DFT results

| formula | space group | system | theory | remark | island width ratio w_max/w_min | share of the island's perimeter taken by the close-packed steps (A and B in turn) [%] | relative contribution of open step edges parallel to [1-100] to the island's boundary length [%] |
|---|---|---|---|---|---|---|---|
| Ti | P63/mmc, #194 | large 1-ML-high island on the (0001)-oriented surface, ideal unreconstructed termination, island Wulff shape at 0 K from the close-packed edges (A and B alternating) and the open edge along [1-100] | DFT (PBEsol) | the same calculation in r2SCAN+rVV10 missed its lab check | 1.15 | 100 | 0.0 |